DFT results

We ran SevenNet-l3i5+D3(BJ) (machine-learned potential) on La3YO4Br2I2 (I4mm) and found that its cell volume per atom is 23.4 Å³/atom. When Mo2CrMn3 (R-3m) is calculated with MACE-MPA-0 (machine-learned potential), the lowest optical phonon frequency at Γ (imaginary shown as negative) is 56.10 1/cm. We ran GGA-PBEsol on Mn2FeGa (F-43m) (remark: doubtful) and found that its average DOS within approximately ±0.2 eV of the Fermi level is 0.972 states/eV per atom, its ⟨vF⟩ is 1.333 10⁵ m/s, its near-EF spin polarization is 88.63 %, its shear modulus (VRH average) is 72.98 GPa, its Hill-averaged Young's modulus is 193.6 GPa and its C11 is 224.6 GPa. When Li2ZnSnTe4 (I-42m) is calculated with r²SCAN (remark: doubtful), the conduction-band effective mass is 0.24 m_0. We ran BEEF-vdW on TaPt2Se2S3Te (Cm) and found that its average DOS within approximately ±0.4 eV of the Fermi level is 0.316 states/eV per atom and its energy of mixing ΔE_mix (reference states: TaPt2Se5Te and TaPt2S5Te, both in space group Cm) is -29.35 meV per atom. When TaNi6Si4 (P-6m2) is calculated with r2SCAN+rVV10, the cell volume per atom is 11.6 Å³/atom. We ran vdW-DF2 on Na2CdSnCl6 (R3) (remark: doubtful) and found that its conduction-band effective mass is 0.98 m_0. We ran vdW-DF3-opt2 on SnSi2Ge2O9 (C2) and found that its cell volume per atom is 12.0 Å³/atom. We ran r²SCAN on Zr2PtSi2 (Immm) and found that its unit-cell parameter a is 3.796 Å, its b is 5.392 Å, its c-axis length is 8.269 Å, its volumetric mass density is 8.511 g cm⁻³, its average nearest-neighbor distance is 2.551 Å and its average bond length from Pt to its 4 closest atoms is 2.429 Å. We ran PET-OMat-S (machine-learned potential) on ScZrRh6 (P4/mmm) and found that its C44 is 126.5 GPa, its Hill-averaged Poisson ratio is 0.297, its aggregate compressional wave velocity VP is 5.657 km s⁻¹, its transverse elastic wave velocity in the polycrystal is 3.041 km s⁻¹ and its Debye temperature (elastic) is 407.5 K. When YAuO2 (R-3m) is calculated with GGA-PBEsol, the E_form is -2.27 eV per atom. We ran PET-OMat-S (machine-learned potential) on RuCoAl (Cmcm) ((001) in-plane biaxial strain of -0.8%) and found that its elastic strain energy is 1.940 meV per atom and its mean in-plane stress σ∥ (positive = tensile) is -3.023 GPa. When BaCu2O3 (Cmmm) is calculated with GGA-PBEsol, the bulk modulus is 97 GPa. We ran HSE06 on ZnAsTe (Pmn21) and found that its calculated band gap Eg is 0.00 eV. When wurtzite GaAs (P63mc) (-1.5% biaxial strain in the (11-20) plane) is calculated with LDA, the lowest optical phonon frequency at Γ (imaginary shown as negative) is 50.65 1/cm. When Fe2Zn2Ge (P-3m1) is calculated with HSE06, the calculated band gap Eg is 0.00 eV.